r²SCAN gives GeSi$_{2}$O$_{6}$ (C2) (+0.5% biaxial strain parallel to (100)) a theoretical band-gap energy of 5.06 eV.